DFT results

When YAlH6 (space group #166) (temperature: 600, doping: 21) is calculated with scattering in proportion to the density of states in r2SCAN with spin-orbit coupling, the thermoelectric power for 10²¹ electrons/cm³ at 600 K assuming a relaxation time inversely proportional to the density of states is -37 μV/K and the p-type Seebeck coefficient S (p = 10²¹ cm⁻³, T = 600 K, τ⁻¹ ∝ DOS) is 85 μV/K.
We ran Boltzmann transport with scattering in proportion to the density of states (r2SCAN's bands fitted to HSE06's, with spin-orbit coupling) on Ti3Se2S4 (space group #12) (temperature: 600, bands: hse06, doping: 21) and found that its thermoelectric power for 10²¹ electrons/cm³ at 600 K assuming a relaxation time inversely proportional to the density of states is -79 μV/K and its p-type Seebeck coefficient S (p = 10²¹ cm⁻³, T = 600 K, τ⁻¹ ∝ DOS) is -1 μV/K.
We ran Boltzmann transport with scattering in proportion to the density of states (r2SCAN's bands fitted to HSE06's, with spin-orbit coupling) on Ba2InTaO6 (space group #225) (temperature: 600, bands: hse06, doping: 21) and found that its thermoelectric power for 10²¹ electrons/cm³ at 600 K assuming a relaxation time inversely proportional to the density of states is -202 μV/K and its p-type Seebeck coefficient S (p = 10²¹ cm⁻³, T = 600 K, τ⁻¹ ∝ DOS) is 206 μV/K.
When marcasite-type FeSe2 (temperature: 600, doping: 21) is calculated with scattering in proportion to the density of states in r2SCAN with spin-orbit coupling, the thermoelectric power for 10²¹ electrons/cm³ at 600 K assuming a relaxation time inversely proportional to the density of states is -120 μV/K and the p-type Seebeck coefficient S (p = 10²¹ cm⁻³, T = 600 K, τ⁻¹ ∝ DOS) is 19 μV/K.
We ran scattering in proportion to the density of states in r2SCAN with spin-orbit coupling on KNbCl6 (space group F-43m) (temperature: 600, doping: 21) and found that its thermoelectric power for 10²¹ electrons/cm³ at 600 K assuming a relaxation time inversely proportional to the density of states is -163 μV/K and its p-type Seebeck coefficient S (p = 10²¹ cm⁻³, T = 600 K, τ⁻¹ ∝ DOS) is 179 μV/K.
When Na2ThP2 (space group #164) (temperature: 600, doping: 21) is calculated with scattering in proportion to the density of states in r2SCAN with spin-orbit coupling, the thermoelectric power for 10²¹ electrons/cm³ at 600 K assuming a relaxation time inversely proportional to the density of states is -98 μV/K and the p-type Seebeck coefficient S (p = 10²¹ cm⁻³, T = 600 K, τ⁻¹ ∝ DOS) is 170 μV/K.
When HfS2 (space group #166) (temperature: 600, doping: 21) is calculated with scattering in proportion to the density of states in r2SCAN with spin-orbit coupling, the thermoelectric power for 10²¹ electrons/cm³ at 600 K assuming a relaxation time inversely proportional to the density of states is -51 μV/K and the p-type Seebeck coefficient S (p = 10²¹ cm⁻³, T = 600 K, τ⁻¹ ∝ DOS) is 77 μV/K.
When gamma-PdCl2 (temperature: 600, doping: 21) is calculated with scattering in proportion to the density of states in r2SCAN with spin-orbit coupling, the thermoelectric power for 10²¹ electrons/cm³ at 600 K assuming a relaxation time inversely proportional to the density of states is -32 μV/K and the p-type Seebeck coefficient S (p = 10²¹ cm⁻³, T = 600 K, τ⁻¹ ∝ DOS) is 38 μV/K.
We ran scattering in proportion to the density of states in r2SCAN with spin-orbit coupling on TlAg3TiSe4 (space group #215) and found that its thermoelectric power for 10²¹ electrons/cm³ at 600 K assuming a relaxation time inversely proportional to the density of states is -84 μV/K and its p-type Seebeck coefficient S (p = 10²¹ cm⁻³, T = 600 K, τ⁻¹ ∝ DOS) is 83 μV/K.
When NaLi3TiSe4 (space group #215) (temperature: 600, doping: 21) is calculated with scattering in proportion to the density of states in r2SCAN with spin-orbit coupling, the thermoelectric power for 10²¹ electrons/cm³ at 600 K assuming a relaxation time inversely proportional to the density of states is -166 μV/K and the p-type Seebeck coefficient S (p = 10²¹ cm⁻³, T = 600 K, τ⁻¹ ∝ DOS) is 142 μV/K.
We ran scattering in proportion to the density of states in r2SCAN with spin-orbit coupling on BaMg2P2 (space group #164) (temperature: 600, doping: 21) and found that its thermoelectric power for 10²¹ electrons/cm³ at 600 K assuming a relaxation time inversely proportional to the density of states is -49 μV/K and its p-type Seebeck coefficient S (p = 10²¹ cm⁻³, T = 600 K, τ⁻¹ ∝ DOS) is 63 μV/K.
We ran scattering in proportion to the density of states in r2SCAN with spin-orbit coupling on Tl2PtCl6 (space group #225) (temperature: 600, doping: 21) and found that its thermoelectric power for 10²¹ electrons/cm³ at 600 K assuming a relaxation time inversely proportional to the density of states is -32 μV/K and its p-type Seebeck coefficient S (p = 10²¹ cm⁻³, T = 600 K, τ⁻¹ ∝ DOS) is 227 μV/K.